First-principles data

When Y₃IrAg₂In₃ (space group P-62m, No. 189) is calculated with DFT (r2SCAN), the Vzz at the Ir nucleus is 14.1 ×10²¹ V/m², the EFG asymmetry parameter η at the Ir site is 0.00, the Ir quadrupolar coupling constant CQ (absolute value) is 279 MHz and the Ir NQR frequency ν_NQR (highest line) is 140 MHz. We ran DFT (r2SCAN) on BaPd(PO4)2 (space group C2/m) and found that its effective mass of the electron polaron is 5.8 m_0. We ran G0W0 from HSE06 on karrooite (MgTi2O5) (space group Cmcm) (on the r2SCAN structure) and found that its computed Eg^dir is 5.23 eV. In experiments on it, the band gap is 3.4 eV (pseudobrookite). When Hf₂AuC (space group R-3m, No. 166) is calculated with DFT (r2SCAN), the Au quadrupolar coupling constant CQ (absolute value) is 606 MHz, the Au NQR frequency ν_NQR (highest line) is 303 MHz and the Vzz at the C nucleus is 0.09 ×10²¹ V/m². We ran DFT (r2SCAN) on RuZn3 (space group I4/mmm) and found that its spin-wave bandwidth is 487 meV and its maximum spin-wave velocity is 24 km s⁻¹. We ran r²SCAN with HSE06 band edges on the point defect W_Sb in AlSnSbO₆ (space group P-31c, No. 163) (remark: further charges may be stable) and found that its E(0/+1) - E_VBM is 3.15 eV and its donor ionization energy (0/+1) is 0.41 eV. When Ta6W5Mn (space group Immm) is calculated with DFT (r2SCAN), the hydrostatic bulk modulus is 201 GPa and the universal anisotropy index A^U is 0.07. When YAuS₂ (space group R-3m, No. 166) is calculated with r²SCAN+rVV10, the Vzz at the Au nucleus is -48.5 ×10²¹ V/m², the EFG asymmetry parameter η at the Au site is 0.00, the Au quadrupolar coupling constant CQ (absolute value) is 641 MHz and the Au NQR frequency ν_NQR (highest line) is 321 MHz. We ran r²SCAN with spin–orbit coupling on Ni3VTe2Se2 (space group Cmm2) and found that its orbital moment per Te atom (M ∥ c) is 0.003 Bohr magnetons, its local orbital moment on V for spin quantisation along the a axis is -0.029 Bohr magnetons and its local orbital moment on Te for spin quantisation along the a axis is 0.003 Bohr magnetons. When the point defect Nb_Zr in lakargiite (CaZrO₃) is calculated with r²SCAN with HSE06 band edges (remark: further charges may be stable), the 0–0 transition energy for hole capture starting from charge state 0 is 4.61 eV, the E_rel (h⁺ capture at q = 0) is 1.02 eV, the mean phonon energy of the q → q + 1 hole-capture transition with q = 0 is 83 meV, the emission peak energy for radiative hole capture in charge state 0 is 3.59 eV and the spectral width of the emission at T = 300 K (h⁺ capture, initial q = 0) is 0.71 eV. We ran r²SCAN with spin–orbit coupling on Gd₂Ti₂O₇ (space group C2/m, No. 12) and found that its orbital moment of Gd with magnetisation in the [0.02 0 1] direction is 0.015 Bohr magnetons and its orbital moment μL of Gd for b-axis magnetisation is 0.015 Bohr magnetons. We ran r²SCAN+rVV10 with HSE06 band edges on hexagonal MoS₂ (0001) on top of PbS (111) (remark: this method missed its lab check) and found that its conduction band lineup (MoS₂ measured from PbS) is -0.03 eV. When Ni₂ZrSi (space group P6₃/mmc, No. 194) is calculated with r²SCAN with spin–orbit coupling, the orbital moment per Zr atom (M ∥ c) is 0.002 Bohr magnetons and the local orbital moment on Zr for spin quantisation along the a axis is 0.002 Bohr magnetons. When Sr2BiFeO6 (space group Fm-3m) is calculated with r²SCAN with spin–orbit coupling, the orbital moment per Fe atom (M ∥ c) is 0.014 Bohr magnetons. We ran r²SCAN shifted to the HSE06 gap on MgSe₂ (space group R-3m, No. 166) and found that its linear absorption coefficient (direct transitions, 589 nm) is 13 per μm and its limiting efficiency of a 0.5-micrometre-thick solar cell based on the direct absorption spectrum is 20.7 %. When Sr₂Ag₂Au₄Al (space group I4/mmm, No. 139) is calculated with DFT (r2SCAN), the Vzz at the Au nucleus is -17.0 ×10²¹ V/m², the EFG asymmetry parameter η at the Au site is 0.04, the Au quadrupolar coupling constant CQ (absolute value) is 225 MHz and the Au NQR frequency ν_NQR (highest line) is 112 MHz. When the point defect Ruᵢ in polar orthorhombic HfO₂ (space group Pca2₁, No. 29) is calculated with r²SCAN with HSE06 band edges (remark: further charges may be stable), the E(0/+1) - E_VBM is 3.51 eV and the donor ionization energy (0/+1) is 2.57 eV. When electron transport in HfSiTe (space group P4/nmm, No. 129) is calculated with r²SCAN with spin–orbit coupling (remark: The undoped crystal's own electrons and holes change the coefficient by 10 μV/K or more up to 10²¹ per cm³ at 300 K, up to 10²¹ at 600 K and up to 10²¹ at 900 K, and the second set's often at heavier doping and lower temperature too. Those values hang on the overlap, and on giving electrons and holes the same relaxation time. r2SCAN can close a real gap. HSE06 gives these bands no gap), the Seebeck coefficient (1e+20 cm⁻³ doping, 300 K) is -1 uV/K. We ran r²SCAN+rVV10 on the 197Au Mössbauer spectrum of Y4AuTe2Se (space group P2/m) and found that its Au quadrupole splitting is 3.21 mm/s, its Vzz at the Au nucleus is 26.7 ×10²¹ V/m² and its EFG asymmetry parameter η at the Au site is 0.93. When CoPd2Pt (space group P4/mmm) is calculated with DFT (r2SCAN), the Vzz at the Pt nucleus is 0.25 ×10²¹ V/m² and the EFG asymmetry parameter η at the Pt site is 0.00. We ran r²SCAN with HSE06 band edges on the point defect Ti_Bi in monoclinic Bi₄Ti₃O₁₂ (2a site, fractional coordinates 0.45, 0.25, 0.74, growth limit where the defect forms most readily) and found that its defect formation energy with EF halfway between the VBM and CBM is 0.92 eV. When FePt₉Al₂ (space group P4/mmm, No. 123) is calculated with r²SCAN with spin–orbit coupling, the local orbital moment on Fe for spin quantisation along the a axis is 0.049 Bohr magnetons and the orbital moment μL of Fe for b-axis magnetisation is 0.057 Bohr magnetons. When Bi₄HgS₇ (space group Cm, No. 8) is calculated with r²SCAN+rVV10, the Vzz at the Hg nucleus is -52.3 ×10²¹ V/m², the EFG asymmetry parameter η at the Hg site is 0.08, the Hg quadrupolar coupling constant CQ (absolute value) is 489 MHz and the Hg NQR frequency ν_NQR (highest line) is 245 MHz. When GaAlVF₆ (space group P312, No. 149) is calculated with r²SCAN+U, the single-axis rms displacement u_rms (Ga, 298 K) is 0.180 Å, the single-axis rms displacement u_rms (Al, 298 K) is 0.117 Å, the single-axis rms displacement u_rms (V, 298 K) is 0.117 Å and the single-axis rms displacement u_rms (F, 298 K) is 0.143 Å. When NiHf2S4 (space group Cm) is calculated with HSE06 with spin–orbit coupling, the 600 K thermoelectric power (TEP) without doping is -64 uV/K and the 900 K thermoelectric power (TEP) without doping is -61 uV/K. When TiPtSi (space group F-43m, No. 216) is calculated with HSE06 with spin–orbit coupling, the 900 K thermoelectric power (TEP) without doping is -237 uV/K. We ran r²SCAN+rVV10 with HSE06 band edges on Bi₂In₄S₉ (001) on top of LaTaO₄ (001) (remark: this method missed its lab check) and found that its conduction band lineup (Bi₂In₄S₉ measured from LaTaO₄) is -1.17 eV. When HfIrAl (space group P-62m, No. 189) is calculated with DFT (r2SCAN), the Vzz at the Hf nucleus is 11.0 ×10²¹ V/m², the Hf quadrupolar coupling constant CQ (absolute value) is 899 MHz and the Hf NQR frequency ν_NQR (highest line) is 192 MHz. We ran DFT (r2SCAN) on La₅Ru₂Au₂ (space group Cmce, No. 64) and found that its Au quadrupolar coupling constant CQ (absolute value) is 62.2 MHz and its Au NQR frequency ν_NQR (highest line) is 33.4 MHz. When Nd₃Pt₂ (space group R-3, No. 148) is calculated with DFT (r2SCAN), the Vzz at the Pt nucleus is -18.6 ×10²¹ V/m² and the EFG asymmetry parameter η at the Pt site is 0.22. When amorphous Fe72Si15Ta13 is calculated with DFT (r2SCAN) (remark: a learned potential made the glass), the tensile modulus is 148.438 GPa. We ran PBE0 on a nearest-neighbor V_O–Hf_Al pair in rhombohedral perovskite LaAlO₃ and found that its E(+2/+3) - E_VBM is 3.23 eV, its E(+1/+2) - E_VBM is 3.85 eV, its E(0/+1) - E_VBM is 5.43 eV and its acceptor ionization energy (-1/0) is 5.59 eV.